Calculated properties

crystal & space group & theory & remark & formation energy [eV/atom] \\
\hline
Sr$_{2}$TeI$_{2}$ & R$\bar{3}$m, #166 & optB88-vdW & - & -2.01 \\
In$_{3}$GaAs$_{2}$P$_{2}$ & Pmm2, #25 & PET-OMAD-S (machine-learned potential) & - & -0.23 \\
Cs$_{2}$K$_{2}$BeBi$_{2}$ & R3m, #160 & HSE06 hybrid DFT & - & -0.33 \\
ScBr2I & C2/m & PET-OMat-S+D3(BJ) (machine-learned potential) & - & -1.88 \\
Au$_{3}$VS$_{2}$Te$_{2}$ & Cmm2, #35 & r2SCAN meta-GGA & - & -0.28 \\
Sn$_{4}$Se$_{5}$ & I4/m, #87 & r2SCAN meta-GGA & - & -0.38 \\
BaSr$_{2}$Bi$_{2}$ & P$\bar{3}$m1, #164 & DFT (PBEsol) & - & -0.93 \\
NaGeP & P3m1, #156 & MS2 & - & -0.32 \\
LaPtSi$_{3}$ & I4mm, #107 & DFT (PBEsol) & - & -0.92 \\
CaSnSSe & Pmm2, #25 & PET-OMat-S (machine-learned potential) & - & -1.23 \\
Ni4CuAgAl2 & Cmmm & r2SCAN-L & - & -0.26 \\
Cr2Zn & I4/mmm & PET-OMat-S (machine-learned potential) & not the ground state & 0.15 \\
FeGeF6 & R-3 & MS-PBEl & doubtful: it includes the strain energy of another functional's geometry & -2.15 \\
Ag$_{3}$AuS$_{2}$ & R32, #155 & PET-OMAD-S+D3(BJ) (machine-learned potential) & - & 0.04 \\
La$_{2}$Ru$_{3}$Pt & R$\bar{3}$m, #166 & BLYP & doubtful: it includes the strain energy of another functional's geometry & -0.39 \\
TlNaCdO$_{2}$ & C2/m, #12 & MACE-MPA-0 (machine-learned potential) & - & -1.04 \\
YZrCu$_{2}$In$_{2}$ & P$\bar{6}$m2, #187 & SOGGA11 & - & -0.37 \\
InGa2Sb3 & Cmc21 & r2SCAN meta-GGA & - & -0.21 \\
Ga$_{5}$AlP$_{5}$As & P3m1, #156 & HSE06 hybrid DFT & - & -0.53 \\
InPO$_{2}$S$_{2}$ & P1, #1 & SevenNet-0 (machine-learned potential) & - & -1.16 \\
stannite Cu$_{2}$HgGeTe$_{4}$ & I$\bar{4}$2m, #121 & HSE06 hybrid DFT & - & -0.23 \\
Co$_{2}$Ni$_{2}$GeSi & P4mm, #99 & HSE06 hybrid DFT & doubtful & -0.22 \\
Na$_{2}$RuBr$_{6}$ & R$\bar{3}$, #148 & TM & doubtful: it includes the strain energy of another functional's geometry & -1.03 \\
Na$_{2}$ZnSnS$_{4}$ & I$\bar{4}$2m, #121 & HSE06 hybrid DFT & - & -0.91 \\
CsYIn$_{2}$Br$_{6}$ & R3, #146 & r2SCAN meta-GGA & - & -1.68 \\
Sr2Pd2Ag & Immm & r2SCAN meta-GGA & - & -0.56 \\
AgBrCl & P2$_{1}$/m, #11 & rVV10 & - & -0.52 \\
Nb$_{2}$Mn & I4/mcm, #140 & MACE-MPA-0 (machine-learned potential) & - & -0.01 \\
HfMnGa & I4mm, #107 & DFT (PBEsol) & - & -0.24 \\
Hf$_{3}$SeS$_{4}$Te & P1, #1 & r2SCAN+rVV10 & doubtful: it includes the strain energy of another functional's geometry & -1.67 \\
RbCd$_{3}$ZnPAs$_{2}$ & Pmm2, #25 & optB88-vdW & - & -0.26 \\
CsClF2 & R-3m & r2SCAN meta-GGA & - & -1.83 \\